DFT results

When monoclinic ordered In0.5Al0.5Cl3 (space group C2) (ε_biax = -0.5% in the (001) plane) is calculated with r2SCAN+D3(BJ) (remark: without LO-TO splitting), the highest-frequency Γ mode without LO–TO splitting is 377 1/cm.